Computed values

formula  symmetry  system  functional  strain energy [meV per atom]  stress along the uniaxial loading direction (positive for tension) [GPa]
Al2AsSb  P-4m2  -1.5% uniaxial strain along [110]  PBEsol+D3(BJ)  1.100  -0.883